ferroelectric orthorhombic hafnium(IV) oxide, Mg interstitial defect (Mg(i)), at the energy minimum of the migration path; GGA-PBEsol (remark: not checked against measurements); relaxation volume in charge state +2 with the Fermi level at the valence band maximum: 14.0 Å3; relaxation volume for q = +2, E_F at the CBM: 17.6 Å3
4H-carborundum, Ta interstitial defect (Ta(i)), at the energy minimum of the migration path; GGA-PBEsol (remark: a rival form or path lies close; not checked against measurements); relaxation volume of the defect with charge 0: 18.3 Å3
diamond cubic elemental silicon, substitutional W atom (WSi), lowest-energy structure taken separately for each charge; DD-r2SCAN; relaxation volume of the defect with charge 0: 6.4 Å3; strain derivative of the formation energy in charge state 0 under tensile biaxial strain in the (001) plane: -50 meV/%; slope of defect formation energy vs. axial tensile strain, uniaxial stress in the [110] direction, q = 0: -23 meV/%